Calculated properties

At the r²SCAN+rVV10 level, an unsupported 8-cation-layer (101) slab cleaved from ferroelectric o-ZrO2 (Pca21) (polar axis c, with 1 NH3 taken up on each face per 37 Å² cell) (remark: not checked against measurements; includes the effect of the field from its faces' net charge; it may have no barrier to the lower form; only metastable) shows a relative energy (vs. this slab's lowest-energy structure found) of 50 meV per cation.